Computed values

According to RPBE ΔSCF on r²SCAN+rVV10 geometries, a C atom (in C6H5CoO; bonded to O and Co) of the adsorbed product of the step CoCp(CO)2 → Co(C5H5)(CO)* + CO* on clean Al(111) (adsorbate coverage of 0.91 per nm²) (remark: its lab check passed, but had no case like this; the product may have lower forms) has an EB(C 1s) (EF = 0, calibrated to one experimental line) of 286.21 eV.
According to a mean-field microkinetic model on r²SCAN+rVV10//rev-vdW-DF2 (worse than guessing on published processes), the AB-type thermal ALD process for Ir on Ir(211) (A = [Ir(chd)(EtCp)], B = O2) (doses: 10 Pa for 2 s then 100 Pa for 10 s, with 5 s purges, chd: 1,3-cyclohexadiene) (remark: this model missed its lab check; every site acts as a step edge in the model; the precursor already loosens a ligand as it lands; the model has no sink for the precursor's carbon, so any that stays limits growth; no sign that the precursor is stable; crowding rests on a rough rule) has an ALD window upper limit (scan range 50–400 °C) of 400 °C.
At the ωB97X-D3(BJ) level, the transition state for the gas-phase ligand-exchange reaction MoH3Cl + SiH4 → MoH4 + SiH3Cl (triplet pathway) shows an imag. freq. (abs. value) of 265 cm^-1, a Mo–Si distance for the extra bond between the two reactants of 2.54 Å, a Mayer bond index of the additional Mo–Si bond joining the two reactants of 0.50, a Mo–H distance for the extra bond between the two reactants of 2.18 Å, a Mayer bond index of the additional Mo–H bond joining the two reactants of 0.16 and a net Hirshfeld charge on the first reactant moiety of -0.09 e.
At the r2SCAN level, vanadium incorporated on the Hf sublattice in t-HfO2 (remark: this charge state isn't settled) shows a Bader charge of the V atom in charge state +1 of 2.33 e, a Bader charge of the V atom in charge state 0 of 2.17 e, a Bader charge of the V atom in charge state -1 of 1.94 e, a Bader charge of the V atom in charge state -2 of 1.53 e, a Bader charge of the V atom in charge state -3 of 1.53 e and a Bader charge of the V atom in charge state -4 of 0.94 e.
At the r²SCAN ΔSCF on r²SCAN+rVV10 geometries level, a surface O atom (bonded to 2 Ru, and to Ti of the adsorbate; 0.4 Å above the adsorbate-free surface's top heavy atom) beside intact adsorbed TiF4 on Ru(0001)-(2×2) with 0.25 ML of O in hcp sites (adsorbate coverage of 0.99 per nm²) (remark: its lab check passed, but had no case like this; a bond of the surface opens) shows an EB(O 1s) (EF = 0, calibrated to one experimental line) of 530.04 eV.
At the LAK on r²SCAN geometries level, an O atom (bonded to 2 Ga and 1 Zn; 3.29 Å from the defect) at an O vacancy holding one H (charge -1; as H on metal; the missing O was bonded to 2 In, 1 Ga and 1 Zn; nearest metals Ga at 1.9 Å, Zn at 2.1 Å, In at 2.2 Å, In at 2.4 Å and In at 3.6 Å) in amorphous In-Ga-Zn oxide (In:Ga:Zn = 3:2:1) (remark: such values missed their lab check; a learned potential made the glass; it may ionize in a larger cell; metals trap two of the electrons, and in HSE06 such forms are almost never as stable as charge +1) shows a C_Q(¹⁷O) of 5.25 MHz.
According to HSE06 on r²SCAN geometries, a Ga atom (bonded to 4 O at 1.82 to 1.92 Å) in amorphous ternary oxide containing indium and gallium in a mole ratio of 2 to 1 (quenched, defect-free, sample ID 3) (remark: such values missed their lab check; a learned potential made the glass) has a nuclear quadrupole coupling constant C_Q of ⁷¹Ga of 21.4 MHz.
At the optB86b-vdW on r²SCAN geometries level, solute Nb atoms in ZrSi2 (space group No. 63) (rich limits from the elemental reference phases or the onset of spontaneous vacancy formation, neglecting secondary compound phases) (remark: the same calculation in r2SCAN missed its lab check) shows an activation energy for Zr-vacancy-mediated diffusion at equilibrium under Zr-rich conditions, referenced to the most stable site of 9.07 eV and an activation energy for Zr-vacancy-mediated diffusion at equilibrium under Si-rich conditions, referenced to the most stable site of 6.52 eV.
At the HSE06 level, B on Ga's site next to Cd on Ga's site in wurtzite GaN (space group P63mc) (charge 0, spin 1/2, about C1 symmetry, nucleus: Ga with 4 N at 1.91 to 2.04 Å, 2.04 Å from the atom with the most spin) (remark: the isotropic part lacks core polarization) shows a ⁶⁹Ga A-tensor eigenvalue of least magnitude of -75.1 MHz, an intermediate-magnitude principal value of the ⁶⁹Ga hyperfine tensor of -78.4 MHz and a gallium-69 hyperfine parameter along the principal axis of strongest coupling of -81.9 MHz.
According to LDA, polar orthorhombic Hf0.5Zr0.5O2 (space group 29) with cation-site Zn at 3.12% and compensating O vacancies on 1.56% of the O sublattice (in-plane lattice fixed to the polar phase's (111) plane at 0% biaxial strain, most stable orientation of this phase, one Zr16Hf15ZnO63 special quasirandom structure) (remark: not checked against measurements) has a relative energy (polar Pca2_1 film = 0) of 0.0 meV per formula unit.
According to r²SCAN on HSE06 geometries, Au on Si's site next to interstitial Na in diamond cubic Si (space group Fd-3m) (charge +1, spin 1/2, about Cs symmetry, nucleus: Na with 9 Si at 2.52 to 2.84 Å and 1 Au at 2.68 Å, part of the defect, 4.47 Å from the atom with the most spin) (remark: the ground state is unsure; the isotropic part lacks core polarization) has an a_iso(²³Na) of 1.34 MHz and an anisotropic ²³Na hyperfine constant b (A∥ = a + 2b) of 0.61 MHz.
According to DD-RSH-CAM, the point defect Ag_Ga in ordered Ga0.125Al0.875N (space group No. 8) (alloy with ordered site occupancies) has a nearest-neighbour Ag–N distance, charge state +4 of 2.14 Å, an Ag off-site displacement, q = +4 of 0.74 Å, a nearest-neighbour Ag–N distance, charge state +1 of 2.15 Å, an Ag off-site displacement, q = +1 of 0.00 Å, a nearest-neighbour Ag–N distance, charge state 0 of 2.13 Å and an Ag off-site displacement, q = 0 of 0.08 Å.